DFT results

HSE06 ΔSCF on r2SCAN+rVV10 geometries gives a Br atom (in Br3Hf; bonded to Hf) of reacted HfBr4 (split into Br3Hf (on Hf and O) and Br (on Hf)) on hydroxylated (-111) surface of monoclinic HfO$_{2}$ with 2.3 terminal and 2.3 bridging OH groups per nm² (adsorbed at an areal density of 0.76/nm²) (remark: its lab check passed, but had no case like this; other products may be lower) a core-level Br 3d5/2 binding energy (from the vacuum level of the adsorbate-free surface, calibrated to one measured line) of 74.03 eV.
HSE06 ΔSCF on r2SCAN+rVV10 geometries gives a Br atom (bonded to Al of the surface) of reacted HBr (split into Br (on Al) and H (on O)) on bare α-Al2O3(0001) (coverage 0.73 per nm²) (remark: its lab check passed, but had no case like this; other products may be lower) a core-level Br 3d5/2 binding energy (from the vacuum level of the adsorbate-free surface, calibrated to one measured line) of 73.91 eV.
HSE06 ΔSCF on r2SCAN+rVV10 geometries predicts that a Br atom (bonded to Si of the surface; one of 2 alike) of reacted Br2 (split into 2 × Br (on Si)) on hydrogen-passivated Si(100)-2×1 surface with a single H on every dimer atom (adsorbed at an areal density of 0.85/nm²) (remark: its lab check passed, but had no case like this; other products may be lower) has a core-level Br 3d5/2 binding energy (from the vacuum level of the adsorbate-free surface, calibrated to one measured line) of 74.03 eV.